Simulation summary

At the r²SCAN level, Al2Ba3Si3 [Cmcm, No. 63] shows a reflectance (450 nm) of 50 %, a reflectance (550 nm) of 47 %, a reflectance (633 nm) of 46 % and a reflectance (650 nm) of 46 %.
At the r²SCAN level, AgNi4Sc [F-43m, No. 216] shows a reflectance (450 nm) of 52 %, a reflectance (550 nm) of 61 %, a reflectance (633 nm) of 67 % and a reflectance (650 nm) of 67 %.